Simulation summary

Within ωB97X-D3(BJ), the entrance-channel complex of the gas-phase PtH2F4 + H2 → PtH3F3 + HF protolysis (multiplicity = 1) is found to have a distance between the H and F atoms that become bonded in the reaction of 2.90 Å and a H-F MBO (bond formed on reaction) of 0.00.
the transition state of the gas-phase protolysis InF3 + CH3SH → In(CH3S)F2 + HF (singlet path) was studied in ωB97X-D3(BJ), where its forming H–F bond length equals 1.24 Å and its H–F Mayer bond order (forming bond) equals 0.35.
Within ωB97X-D3(BJ), the gas-phase protonolysis TS for SiF4 + CH3SH → SiF3SCH3 + HF (S = 0 pathway) is found to have a forming H–F bond length of 1.21 Å and a H–F Mayer bond order (forming bond) of 0.37.
Within ωB97X-D3(BJ), the entrance-channel complex of the gas-phase TaF5 + CH3SH → Ta(CH3S)F4 + HF protolysis (multiplicity = 1) is found to have a distance between the H and F atoms that become bonded in the reaction of 2.75 Å and a H-F MBO (bond formed on reaction) of 0.00.